We ran r²SCAN+rVV10 on InSb₂Se₄Cl (C2/m, No. 12) and found that its average net Bader charge per In atom is 1.35 e, its average net Bader charge per Sb atom is 1.04 e, its average net Bader charge per Se atom is -0.69 e and its average net Bader charge per Cl atom is -0.69 e. When the barium praseodymium protactinium oxide Ba₂PrPaO₆ (P2₁/c, No. 14) is calculated with r2SCAN, the average net Bader charge per Ba atom is 1.57 e, the average net Bader charge per Pr atom is 2.19 e, the average net Bader charge per Pa atom is 2.89 e and the average net Bader charge per O atom is -1.37 e. We ran r2SCAN on Cs₃KAs₂O₅ (Cm, No. 8) and found that its average net Bader charge per Cs atom is 0.84 e, its average net Bader charge per K atom is 0.87 e, its average net Bader charge per As atom is 1.60 e and its average net Bader charge per O atom is -1.32 e. When intermetallic Fe₁₃Ir₃ (Amm2, No. 38) is calculated with r2SCAN, the average net Bader charge per Fe atom is 0.22 e and the average net Bader charge per Ir atom is -0.95 e. When the palladium copper boride Pd₉Cu₃B₅ (P-62m, No. 189) is calculated with r2SCAN, the average net Bader charge per Pd atom is -0.19 e, the average net Bader charge per Cu atom is 0.29 e and the average net Bader charge per B atom is 0.16 e. We ran r²SCAN+rVV10 on Tl2SrInCl5 (Cmc21) and found that its average net Bader charge per Tl atom is 0.73 e, its average net Bader charge per Sr atom is 1.62 e, its average net Bader charge per In atom is 0.77 e and its average net Bader charge per Cl atom is -0.77 e. We ran r2SCAN on intermetallic ZnIn₂Sn (P4/mmm, No. 123) and found that its average net Bader charge per Zn atom is -0.02 e, its average net Bader charge per In atom is 0.07 e and its average net Bader charge per Sn atom is -0.13 e. When Ti2RhCu (P4/mmm) is calculated with r2SCAN, the average net Bader charge per Ti atom is 1.33 e, the average net Bader charge per Rh atom is -1.52 e and the average net Bader charge per Cu atom is -1.15 e. When Ca5Ga2Sb (I4/mcm) is calculated with r2SCAN, the average net Bader charge per Ca atom is 1.29 e, the average net Bader charge per Ga atom is -2.03 e and the average net Bader charge per Sb atom is -2.38 e. We ran r²SCAN+rVV10 on C9H9NO3S (P-1) and found that its average net Bader charge per C atom is 0.16 e, its average net Bader charge per H atom is 0.09 e, its average net Bader charge per O atom is -1.31 e, its average net Bader charge per N atom is -1.42 e and its average net Bader charge per S atom is 3.11 e. When ZnInTiF6 (C2/c) is calculated with r²SCAN+U, the average net Bader charge per Zn atom is 1.51 e, the average net Bader charge per In atom is 0.99 e, the average net Bader charge per Ti atom is 2.20 e and the average net Bader charge per F atom is -0.78 e. When the rubidium thallium molybdenum chloride RbTl₂MoCl₈ (P2/m, No. 10) is calculated with r²SCAN+U+rVV10, the average net Bader charge per Rb atom is 0.87 e, the average net Bader charge per Tl atom is 0.98 e, the average net Bader charge per Mo atom is 1.81 e and the average net Bader charge per Cl atom is -0.58 e.